DFT results

According to TASK, an O vacancy with an extra NH near the interface between amorphous InGaZnO4 and its amorphous SiO2 overlayer (structural model 2) (0.5 Å into the a-InGaZnO4 from interface 1) (remark: one site in one model; one charge is only metastable; the glass itself may hold the carrier; the passivant doesn't stay bonded at the defect; includes a wider rearrangement of the stack; the same calculation in HSE06 missed its lab check) has a +3/+1 trap level above the valence band edge of amorphous InGaZnO4 of -0.23 eV and a +2/+1 trap level above the valence band edge of amorphous InGaZnO4 of -0.63 eV.

At the TASK level, O_i near the a-Al2O3/a-InGaZnO4 interface (d = 0.5 Å from interface 1 into a-InGaZnO4, bonding: 1 O (q = +2), 2 Ga + 1 Zn (q = -2)) (remark: one site in one model; one charge is only metastable; the glass itself may hold the carrier; includes a wider rearrangement of the stack; the defect moves or rebonds away from this site; not converged with the cell's size; the same calculation in HSE06 missed its lab check) shows a -1/-2 trap level above the valence band edge of amorphous InGaZnO4 of -0.05 eV.